rev-vdW-DF2 run on the reaction SiCl2CH3* → SiClCH3* + Cl* on Si-terminated HfSi(210) (axes b < c < a) finished: Si-Cl distance in the transition state (breaking bond) = 2.86 Å, magnitude of the transition state's imaginary frequency (rigid slab) = 103 cm-1, net Bader charge on the adsorbate in the transition state = -0.88 e, zero-point correction to the forward barrier = -0.02 eV
rev-vdW-DF2 run on the reaction SiClN(CH3)2* → SiN(CH3)2* + Cl* on Ni/Si-terminated NiSi(010) (axes b < a < c) finished: Si-Cl distance in the transition state (breaking bond) = 2.38 Å, magnitude of the transition state's imaginary frequency (rigid slab) = 120 cm-1, net Bader charge on the adsorbate in the transition state = -0.47 e, zero-point correction to the forward barrier = -0.04 eV
rev-vdW-DF2 run on the reaction SiH3Cl* → SiH3* + Cl* on Ru/Si-terminated CsCl-type RuSi(110) precovered with 6.2 CO per nm², 0.97 nm² cell finished: Si-Cl distance in the transition state (breaking bond) = 2.41 Å, magnitude of the transition state's imaginary frequency (rigid slab) = 124 cm-1, net Bader charge on the adsorbate in the transition state = -0.18 e, zero-point correction to the forward barrier = -0.02 eV
rev-vdW-DF2 run on surface reaction SiH2Cl2(a) → SiH2Cl(a) + Cl(a) on the Si termination of NiSi2(111) in the presence of 15.6 preadsorbed Si atoms per nm², 1.15 nm² cell finished: Si-Cl distance in the transition state (breaking bond) = 2.19 Å, magnitude of the transition state's imaginary frequency (rigid slab) = 112 cm-1, net Bader charge on the adsorbate in the transition state = -0.32 e, zero-point correction to the forward barrier = -0.03 eV